Calculated properties

Nb2CrFe3 (P63/mmc), +2.4% uniaxial strain along [0001]
functional: r²SCAN
remark: doubtful
D(E) averaged from about 0.4 eV below to about 0.4 eV above EF: 0.969 states/eV per atom
spin polarisation in the vicinity of the Fermi level: -0.32 %
maximum site-projected spin moment: 2.502 μ_B
strain energy: 5.794 meV per atom
uniaxial stress (tension positive): 5.464 GPa

IrTi2WO8 (No. 35), P = 5 GPa
functional: r²SCAN
D(E) averaged from about 0.4 eV below to about 0.4 eV above EF: 0.214 states/eV per atom

Pd8Cr (No. 139), moments aligned ferromagnetically
functional: rVV10
D(E) averaged from about 0.4 eV below to about 0.4 eV above EF: 1.345 states/eV per atom
spin polarisation in the vicinity of the Fermi level: 31.73 %
maximum site-projected spin moment: 2.502 μ_B

CrN (I4/mmm), +1% biaxial strain in the (110) plane
functional: MVS
D(E) averaged from about 0.4 eV below to about 0.4 eV above EF: 0.204 states/eV per atom
maximum site-projected spin moment: 2.702 μ_B
measured: unstrained CrN (NaCl type): ordered moment = 2.4 μB (for Cr, low temperature, neutron diffraction)

CoFe5MnGe (No. 10), biaxially strained by +1% in the (100) plane
functional: r²SCAN
remark: doubtful: the average over energy may be far from the value at the Fermi level itself, and can even change the other way
D(E) averaged from about 0.4 eV below to about 0.4 eV above EF: 0.609 states/eV per atom

NpLi3S4 (No. 69)
functional: mTASK
D(E) averaged from about 0.4 eV below to about 0.4 eV above EF: 0.239 states/eV per atom
spin polarisation in the vicinity of the Fermi level: 99.98 %
maximum site-projected spin moment: 2.897 μ_B

Ni5Co6Ir (No. 65), [001] axis strained uniaxially by +3%
functional: GGA-PBEsol
D(E) averaged from about 0.4 eV below to about 0.4 eV above EF: 1.208 states/eV per atom
spin polarisation in the vicinity of the Fermi level: -49.87 %
maximum site-projected spin moment: 1.724 μ_B
strain energy: 6.431 meV per atom
uniaxial stress (tension positive): 6.700 GPa

Zr3S2Se2Te2 (No. 156), P3m1 site ordering, fraction of unlike pairs = 26%
functional: r²SCAN+D3(BJ)
D(E) averaged from about 0.4 eV below to about 0.4 eV above EF: 0.394 states/eV per atom

Ti2Zr3Si3 (No. 63)
functional: r²SCAN
D(E) averaged from about 0.4 eV below to about 0.4 eV above EF: 0.785 states/eV per atom

Ti2Ir (Fd-3m), +2.4% biaxial strain in the (111) plane
functional: r²SCAN
D(E) averaged from about 0.4 eV below to about 0.4 eV above EF: 1.083 states/eV per atom
strain energy: 11.08 meV per atom
average in-plane stress (tensile positive): 4.625 GPa

Ti6C5O (C2/m)
functional: LAK
D(E) averaged from about 0.4 eV below to about 0.4 eV above EF: 0.255 states/eV per atom

W3MoTe8 (No. 2)
functional: r²SCAN+D3(BJ)
D(E) averaged from about 0.4 eV below to about 0.4 eV above EF: 0.239 states/eV per atom
energy per atom referenced to the Pm atomic arrangement: -0.197 meV per atom

Ga2ZnGd9 (No. 65)
functional: HISS
D(E) averaged from about 0.4 eV below to about 0.4 eV above EF: 0.602 states/eV per atom
spin polarisation in the vicinity of the Fermi level: 22.95 %
maximum site-projected spin moment: 8.090 μ_B

GaAs (Cmcm)
functional: OFR2
D(E) averaged from about 0.4 eV below to about 0.4 eV above EF: 0.351 states/eV per atom

Cr5B3 (No. 140), P = 12 GPa
functional: optB88-vdW
D(E) averaged from about 0.4 eV below to about 0.4 eV above EF: 0.762 states/eV per atom

Ni6PdPt2Fe3 (No. 25)
functional: HSE
D(E) averaged from about 0.4 eV below to about 0.4 eV above EF: 0.301 states/eV per atom
spin polarisation in the vicinity of the Fermi level: -34.80 %
maximum site-projected spin moment: 3.639 μ_B

Zn2Cu2Mg3P4 (No. 164), -2.4% uniaxial deformation along [11-20], cell otherwise fixed
functional: MVS
D(E) averaged from about 0.4 eV below to about 0.4 eV above EF: 0.043 states/eV per atom

Ru3Ir3Ti2 (No. 164)
functional: SCAN
D(E) averaged from about 0.4 eV below to about 0.4 eV above EF: 0.949 states/eV per atom

VTiZrN4 (No. 36)
functional: WC
D(E) averaged from about 0.4 eV below to about 0.4 eV above EF: 0.315 states/eV per atom

Ni7Pt5 (No. 47)
functional: r²SCAN
D(E) averaged from about 0.4 eV below to about 0.4 eV above EF: 1.084 states/eV per atom
spin polarisation in the vicinity of the Fermi level: -64.37 %
maximum site-projected spin moment: 0.958 μ_B

Bi4In2CaBa (No. 74)
functional: GGA-PBEsol
remark: doubtful
D(E) averaged from about 0.4 eV below to about 0.4 eV above EF: 0.475 states/eV per atom

Sn2Cu4Sr (No. 140), +2.4% (001) biaxial strain, out-of-plane dimension fixed
functional: AM05
D(E) averaged from about 0.4 eV below to about 0.4 eV above EF: 0.308 states/eV per atom

Co4FeCr3 (No. 11)
functional: SG4
D(E) averaged from about 0.4 eV below to about 0.4 eV above EF: 1.087 states/eV per atom

Ni5CoS8 (No. 216), [110] axis strained uniaxially by +2.4%
functional: GGA-PBEsol
D(E) averaged from about 0.4 eV below to about 0.4 eV above EF: 0.582 states/eV per atom
strain energy: 3.450 meV per atom
uniaxial stress (tension positive): 3.243 GPa

Mo15Nb (No. 221)
functional: optB86b-vdW
D(E) averaged from about 0.4 eV below to about 0.4 eV above EF: 0.616 states/eV per atom

SnGaPt4Y4 (No. 127)
functional: OFR2
D(E) averaged from about 0.4 eV below to about 0.4 eV above EF: 0.564 states/eV per atom

cubic Ti2MgO4, [111] axis strained uniaxially by -2.4%
functional: r²SCAN
D(E) averaged from about 0.4 eV below to about 0.4 eV above EF: 0.582 states/eV per atom
strain energy: 3.665 meV per atom
uniaxial stress (tension positive): -4.328 GPa

C10H6Cl2AuI4N2 (No. 2), biaxially strained by -3% in the (001) plane
functional: DFT-LDA
D(E) averaged from about 0.4 eV below to about 0.4 eV above EF: 0.112 states/eV per atom

GaFe3Mn2S8 (No. 166)
functional: GGA-PBEsol
D(E) averaged from about 0.4 eV below to about 0.4 eV above EF: 0.799 states/eV per atom
spin polarisation in the vicinity of the Fermi level: 37.88 %
Voigt–Reuss–Hill shear modulus: 34.96 GPa
aggregate Young's modulus Y (VRH): 92.18 GPa
elastic stiffness c11: 129.3 GPa
elastic stiffness c12: 59.43 GPa

RbLi2CrO4 (I-42m), no spin
functional: LDA+U
D(E) averaged from about 0.4 eV below to about 0.4 eV above EF: 0.411 states/eV per atom

AlNi3U2 (No. 194)
functional: r²SCAN
D(E) averaged from about 0.4 eV below to about 0.4 eV above EF: 1.141 states/eV per atom
spin polarisation in the vicinity of the Fermi level: 14.34 %
maximum site-projected spin moment: 1.281 μ_B

Al3Co6Y2B (No. 187), -3% uniaxial deformation along [0001], cell otherwise fixed
functional: GGA-PBEsol
D(E) averaged from about 0.4 eV below to about 0.4 eV above EF: 0.936 states/eV per atom
maximum site-projected spin moment: 0.000 μ_B
uniaxial stress (tension positive): -7.669 GPa